| compound | space group | functional | remark | enthalpy of mixing ΔH<sub>mix</sub> from the P4/mmm end members Sr<sub>6</sub>SnGeO<sub>2</sub> and Ca<sub>6</sub>SnGeO<sub>2</sub> [meV atom⁻¹] |
|---|---|---|---|---|
| orthorhombic SnCa<sub>4</sub>Sr<sub>2</sub>GeO<sub>2</sub> | Cmmm | DFT (PBE) | doubtful: it includes the strain energy of another functional's geometry | 20.91 |